| Crystal | System | Method | Remark | Result |
|---|---|---|---|---|
| the aqueous cleavage of the Y-O bond of YF2(H2O)-OY(OH)2(H2O) (a cluster model of Y2O3) by HF with H3O⁺ | 3 further explicit waters, etchant at 1 mol/L, its parts already together, a path on which the metal first binds the new group | ωB97M-V/C-PCM//B3LYP-D4 | this method missed its lab check; includes the metal's uptake of water; the metal may hold too few waters; forms with a further bridge, which can be much lower, were left out | G(reactant complex) − G(separated reactants) at 25 °C -200.1 kJ/mol; ΔG of TS1 for Y-F bond formation at 25 °C with respect to the separate reactants -190.3 kJ/mol; free energy at 25 °C of the intermediate with the bond unbroken and a new non-aqua ligand on the metal centre, relative to the isolated reactants -268.5 kJ/mol; G(TS2) − G(separated reactants) for the Y–O bond-breaking step at 25 °C -214.3 kJ/mol; product-complex free energy at 25 °C, referenced to the free reactants -211.9 kJ/mol |
| cleavage of the Si–N bond of the silicon nitride cluster model SiF3-NHSiH3 by HCl in aqueous solution | 3 additional explicit water molecules, 1 M preassociated etchant, associative pathway | PBE0-D3(BJ)/SMD//B3LYP-D4 | this method missed its lab check | G(reactant complex) − G(separated reactants) at 25 °C 21.3 kJ/mol; ΔG of TS1 for Si-O bond formation at 25 °C with respect to the separate reactants 41.2 kJ/mol; Gibbs free energy of the first intermediate (adduct) relative to the separated reactants at 25 °C 33.2 kJ/mol; ΔG(separated reactants → TS2) at 25 °C with 2 H transfers in TS2 34.4 kJ/mol; free energy of intermediate 2 (an adduct) with respect to the isolated reactants at 25 °C -9.6 kJ/mol; Gibbs energy of the third transition state relative to the separated reactants (Si-Cl forms and Si-N breaks, 25 °C) 49.2 kJ/mol |
| wet-etch step in which HCl in water breaks the Ge-Te bond of the GeTe cluster model GeH2(OH)-TeGeH3 | 3 additional explicit water molecules, 1 M preassociated etchant, direct pathway without adduct formation | PBE0-D3(BJ)/SMD//B3LYP-D4 | this method missed its lab check | G(reactant complex) − G(separated reactants) at 25 °C 7.9 kJ/mol; G(TS) − G(separated reactants) at 25 °C for forming Ge-Cl and breaking Ge-Te 52.0 kJ/mol; product-complex free energy at 25 °C, referenced to the free reactants 41.8 kJ/mol |
| the aqueous cleavage of the Al-O bond of Al(OH)2(H2O)-OSi(OH)3 (a cluster model of a silicate of Al) by water | 3 further explicit waters, in pure water, hydrolysis | LC-ωPBE-D3(BJ)/SMD//B3LYP-D4 | this method missed its lab check; includes the metal's uptake of water; the metal may hold too few waters; forms with a further bridge, which can be much lower, were left out | G(reactant complex) − G(separated reactants) at 25 °C -13.8 kJ/mol; activation free energy ΔG‡ for breaking the Al-O bond at 25 °C (referenced to infinitely separated reactants) 28.4 kJ/mol; product-complex free energy at 25 °C, referenced to the free reactants 12.1 kJ/mol |
| cleavage of the Ge–O bond by HCl in water for the Ge(OH)3-OSiH3 cluster model of oxidized SiGe | 3 additional explicit water molecules, 1 M preassociated etchant, associative pathway | PBE0-D3(BJ)/SMD//B3LYP-D4 | this method missed its lab check | G(reactant complex) − G(separated reactants) at 25 °C 9.1 kJ/mol; ΔG of TS1 for Ge-Cl bond formation at 25 °C with respect to the separate reactants 28.5 kJ/mol; Gibbs free energy of the first intermediate (adduct) relative to the separated reactants at 25 °C 20.2 kJ/mol; ΔG(separated reactants → TS2) at 25 °C with 2 H transfers in TS2 29.3 kJ/mol; free energy of intermediate 2 (an adduct) with respect to the isolated reactants at 25 °C 31.9 kJ/mol; Gibbs free energy of TS3 (Ge-O bond cleavage) relative to the separated reactants at 25 °C 35.5 kJ/mol |
| the aqueous cleavage of the Si-O bond of Si(OSiH3)(OH)2-OSiH3 (a cluster model of SiO2) by HF | 1 further explicit water, etchant at 1 mol/L, associative path | PBE0-D3(BJ)/SMD//B3LYP-D4 | this method missed its lab check | G(reactant complex) − G(separated reactants) at 25 °C 17.7 kJ/mol; Gibbs free energy of the first transition state (Si-F bond formation and 2 H transfers) relative to the separated reactants at 25 °C 82.7 kJ/mol; Gibbs free energy of the first intermediate (adduct) relative to the separated reactants at 25 °C 30.5 kJ/mol; ΔG(separated reactants → TS2) at 25 °C with 2 H transfers in TS2 70.4 kJ/mol; free energy of intermediate 2 (an adduct) with respect to the isolated reactants at 25 °C 45.8 kJ/mol; product-complex free energy at 25 °C, referenced to the free reactants 11.3 kJ/mol |
| splitting of Si(OH)3-OH at its Si-O bond by HF2⁻ dissolved in water | 1 further explicit water, etchant at 1 mol/L, associative path | ωB97M-V/SMD//B3LYP-D4 | this method missed its lab check; with so few waters the separated reactants lie too high, so the etchant seems too reactive | G(reactant complex) − G(separated reactants) at 25 °C 6.0 kJ/mol; ΔG of TS1 for Si-F bond formation at 25 °C with respect to the separate reactants 35.8 kJ/mol; G_rel of the intermediate (adduct, 25 °C, separated reactants as reference) 21.5 kJ/mol; ΔG(separated reactants → TS2) for Si–O bond cleavage with transfer of hydrogen at 25 °C 26.5 kJ/mol; product-complex free energy at 25 °C, referenced to the free reactants -2.1 kJ/mol |
| aqueous cleavage of the Si-Si bond of SiH(OH)-SiH2 in the ring SiH(OH)(SiH2)3 (a cluster model of amorphous silicon) by HF2⁻ | explicit solvation by 3 further H2O, 1 mol dm⁻³ etchant, by an associative mechanism | ωB97M-V/C-PCM//B3LYP-D4 | this method missed its lab check | G(reactant complex) − G(separated reactants) at 25 °C 22.5 kJ/mol; ΔG of TS1 for Si-F bond formation at 25 °C with respect to the separate reactants 46.6 kJ/mol; Gibbs free energy of the first intermediate (adduct) relative to the separated reactants at 25 °C 23.6 kJ/mol; ΔG_TS2 (Si-Si breaking, T = 25 °C, relative to the free reactants) 24.7 kJ/mol; Gibbs free energy of the second intermediate (bond cleaved, new group on the central atom) relative to the separated reactants at 25 °C -7.6 kJ/mol; Gibbs free energy of TS3 (2 H transfers) relative to the separated reactants at 25 °C 4.3 kJ/mol |
| the aqueous cleavage of the Si-N bond of Si(NHSiH3)(OSiH3)(OH)-NHSiH3 (a cluster model of silicon oxynitride) by F⁻ | 3 further explicit waters, etchant at 1 mol/L, associative path | LC-ωPBE-D3(BJ)/SMD//B3LYP-D4 | this method missed its lab check | G(reactant complex) − G(separated reactants) at 25 °C 28.3 kJ/mol; ΔG of TS1 for Si-F bond formation at 25 °C with respect to the separate reactants 48.1 kJ/mol; Gibbs free energy of the first intermediate (adduct) relative to the separated reactants at 25 °C 29.4 kJ/mol; Gibbs energy ΔG of transition state 2 (transfer of hydrogen) relative to the infinitely separated reactants at 25 °C 73.3 kJ/mol; free energy of intermediate 2 (an adduct) with respect to the isolated reactants at 25 °C 68.9 kJ/mol; ΔG(TS3, Si–N cleavage + H transfer) vs. separated reactants at 25 °C 68.8 kJ/mol |
| reaction Si(SiH3)2(OH)-SiH3 + H2O (Si-Si cleavage, aqueous, Si cluster model) | microsolvated by 4 additional waters, in pure water, associative channel | ωB97M-V/C-PCM//B3LYP-D4 | this method missed its lab check | G(reactant complex) − G(separated reactants) at 25 °C 22.8 kJ/mol; Gibbs free energy of the first transition state (Si-O bond formation and 2 H transfers) relative to the separated reactants at 25 °C 106.4 kJ/mol; Gibbs free energy of the first intermediate (adduct) relative to the separated reactants at 25 °C 102.6 kJ/mol; free energy of intermediate 2 (an adduct) with respect to the isolated reactants at 25 °C 103.3 kJ/mol; Gibbs energy of the third transition state relative to the separated reactants (Si-Si breaks and H transfer, 25 °C) 113.5 kJ/mol; ΔG(INT3) vs. separated reactants (bond broken, new group on the center, 25 °C) 105.2 kJ/mol |
| the aqueous cleavage of the Sn-O bond of Sn(OH)3-OSn(OH)3 (a cluster model of SnO2) by NH2OH (by its O) | 3 further explicit waters, etchant at 1 mol/L, a path on which the metal first binds the new group | ωB97M-V/SMD//B3LYP-D4 | this method missed its lab check; includes the metal's uptake of water; the metal may hold too few waters; forms with a further bridge, which can be much lower, were left out | G(reactant complex) − G(separated reactants) at 25 °C -85.7 kJ/mol; ΔG of TS1 for Sn-O bond formation at 25 °C with respect to the separate reactants -52.4 kJ/mol; ΔG of the first intermediate (bond unbroken, new non-aqua ligand on the metal) vs. separated reactants at 25 °C -64.7 kJ/mol; ΔG(separated reactants → TS2) at 25 °C with 2 H transfers in TS2 -63.0 kJ/mol; free energy of intermediate 2, with the bond unbroken and a new non-aqua ligand on the metal centre, relative to the isolated reactants at 25 °C -98.3 kJ/mol; Gibbs free energy of TS3 (2 H transfers) relative to the separated reactants at 25 °C -45.3 kJ/mol |
| wet-etch step in which HF in water breaks the Ga-P bond of the GaP cluster model Ga(OH)2(H2O)-PH2 | 6 extra explicit H2O, [etchant] = 1 M, incoming ligand coordinates to the metal first | ωB97M-V/C-PCM//B3LYP-D4 | this method missed its lab check; includes the metal's uptake of water; the metal may hold too few waters | G(reactant complex) − G(separated reactants) at 25 °C -23.3 kJ/mol; ΔG of TS1 for Ga-F bond formation at 25 °C with respect to the separate reactants 2.0 kJ/mol; ΔG of the first intermediate (bond unbroken, new non-aqua ligand on the metal) vs. separated reactants at 25 °C -39.7 kJ/mol; ΔG(separated reactants → TS2) at 25 °C with 2 H transfers in TS2 37.6 kJ/mol; free energy of intermediate 2, with the bond unbroken and a new non-aqua ligand on the metal centre, relative to the isolated reactants at 25 °C -25.7 kJ/mol; product-complex free energy at 25 °C, referenced to the free reactants -36.4 kJ/mol |